First-principles data

Compound; Space group; Theory; Electron density of states mass [m_e]; Effective density of conduction states at 300 K [per cm³]; Distance to the next conduction band [eV]; Hole mass [m_e]; Hole density of states mass [m_e]; Effective density of valence states at 300 K [per cm³]
Ca2AsP; P-6m2; r²SCAN+rVV10; 0.45; 7.6e+18; 0.32; 0.41; 0.61; 1.2e+19